Compound & System & Theory & Remark & Result \\
\hline
BF3 adsorbed on Ir(111)-(2×2)-O with 0.25 ML O in fcc hollows & 0.98 intact molecules per nm² & rev-vdW-DF2 & a bond of the surface opens & shortest bond from adsorbate B to surface O 1.51 Å \\
BF3 on the (101) face of low-cristobalite SiO2 bearing 4.9 single silanol groups per nm² & 0.61 intact molecules per nm² & r²SCAN+rVV10 & - & shortest bond from adsorbate B to surface O 1.66 Å; shortest hydrogen bond (O-H···F, from the surface's H to the acceptor) 1.78 Å; largest change in B-F bond length on adsorption 0.068 Å \\
BF3 adsorbed on TiN(111) with a full monolayer of O at the next N lattice sites and 1/3 ML H bonded to the O & 1.08 intact molecules per nm² & vdW-DF2 & an idealized termination & shortest bond from adsorbate B to surface O 1.56 Å \\